Simulation summary

A substitutional Ca impurity at the Ga site paired with a substitutional F impurity at the N site in GaN (in its lowest form at each charge) was studied in HSE (remark: not checked against measurements), where its relaxation volume in charge state +1 with the Fermi level at the valence band maximum equals 13.9 Å³, its relaxation volume for q = +1, EF at the CBM equals 20.0 Å³, its formation energy shift per percent of tensile biaxial (001) strain, q = +1, at EF = EV equals -329 meV/%, its strain derivative of the defect formation energy for uniaxial stress along [100] (tensile strain positive), charge state +1, EF at the VBM, minimum over defect orientations equals -114 meV/% and its maximum strain derivative of the defect formation energy over orientations, uniaxial tension along [100], charge state +1, Fermi level at the VBM equals -106 meV/%. Within DD-r2SCAN, a substitutional Y impurity at the Al site paired with a N interstitial in AlN (in its lowest form at each charge) (remark: not checked against measurements) is found to have a relaxation volume in charge state +1 with the Fermi level at the valence band maximum of 22.8 Å³, a relaxation volume for q = +1, EF at the CBM of 29.8 Å³, a formation energy shift per percent of tensile biaxial (001) strain, q = +1, at EF = EV of -538 meV/%, a strain derivative of the defect formation energy for uniaxial stress along [100] (tensile strain positive), charge state +1, EF at the VBM, minimum over defect orientations of -236 meV/% and a maximum strain derivative of the defect formation energy over orientations, uniaxial tension along [100], charge state +1, Fermi level at the VBM of -125 meV/%. A substitutional Mg impurity at the Si site paired with an O interstitial in 4H-CSi (P6₃mc, No. 186) (in its lowest form at each charge) was studied in DD-r2SCAN (remark: not checked against measurements), where its relaxation volume in charge state -2 with the Fermi level at the valence band maximum equals 17.4 Å³, its relaxation volume for q = -2, EF at the CBM equals 16.5 Å³, its formation energy shift per percent of tensile biaxial (001) strain, q = -2, at EF = EV equals -457 meV/%, its strain derivative of the defect formation energy for uniaxial stress along [100] (tensile strain positive), charge state -2, EF at the VBM, minimum over defect orientations equals -277 meV/% and its maximum strain derivative of the defect formation energy over orientations, uniaxial tension along [100], charge state -2, Fermi level at the VBM equals -123 meV/%. Al on Zn's site next to Cu on Zn's site in wurtzite ZnO (P63mc) (in its lowest form at each charge) was studied in HSEsol (remark: not checked against measurements), where its relaxation volume in charge state 0 equals -2.0 Å³, its strain derivative of the formation energy in charge state 0 under tensile biaxial strain in the (001) plane equals 27 meV/%, its strain derivative of the defect formation energy for uniaxial stress along [100] (tensile strain positive), charge state 0, minimum over defect orientations equals -1 meV/% and its highest slope of formation energy vs. tensile strain among defect orientations, uniaxial stress along [100], charge 0 equals 12 meV/%. Within DD-r2SCAN, F on O's site next to Zr on Hf's site in monoclinic HfO2 (P21/c) (in its lowest form at each charge) (remark: not checked against measurements) is found to have a relaxation volume in charge state -1 with the Fermi level at the valence band maximum of 6.5 Å³, a relaxation volume for q = -1, EF at the CBM of 5.3 Å³, a formation energy shift per percent of tensile biaxial (001) strain, q = -1, at EF = EV of -107 meV/% and a formation energy change per unit tensile strain under [100] uniaxial stress, q = -1, EF at the valence band maximum of -104 meV/%. A substitutional Hf impurity at the Al site paired with an O interstitial in α-Al₂O₃ (R3̄c, No. 167) (in its lowest form at each charge) was studied in r²SCAN (remark: not checked against measurements), where its relaxation volume in charge state +2 with the Fermi level at the valence band maximum equals 20.0 Å³ and its relaxation volume for q = +2, EF at the CBM equals 35.9 Å³. A substitutional F impurity at the N site paired with a vacancy on the N sublattice in c-BN (in the lowest form on its migration path) was studied in HSE (remark: the pair may not be bound; a rival form or path lies close; not checked against measurements), where its relaxation volume in charge state +3 with the Fermi level at the valence band maximum equals 3.7 Å³ and its relaxation volume for q = +3, EF at the CBM equals 5.3 Å³. Within HSE, a Se substitutional paired with a Sn substitutional in Si (in its lowest form at each charge) is found to have a relaxation volume in charge state +1 with the Fermi level at the valence band maximum of 16.2 Å³, a relaxation volume for q = +1, EF at the CBM of 13.3 Å³, a formation energy shift per percent of tensile biaxial (001) strain, q = +1, at EF = EV of -124 meV/%, a strain derivative of the defect formation energy for uniaxial stress along [110] (tensile strain positive), charge state +1, EF at the VBM, minimum over defect orientations of -70 meV/% and a maximum strain derivative of the defect formation energy over orientations, uniaxial tension along [110], charge state +1, Fermi level at the VBM of -47 meV/%. Within r²SCAN, a substitutional N impurity at the O site paired with a substitutional Na impurity at the Mg site in MgO (in its lowest form at each charge) (remark: not checked against measurements) is found to have a relaxation volume in charge state 0 of 7.8 Å³.